DFT results

| Crystal | Space group | System | Theory | Density of states within about 0.4 eV of the Fermi energy [states/eV per atom] |
|---|---|---|---|---|
| Ti7Nb3Ga3Sb3 (titanium niobium gallium antimonide) | P-62m | neutral Ga_Sb defect, 32-atom host supercell | LDA | 0.891 |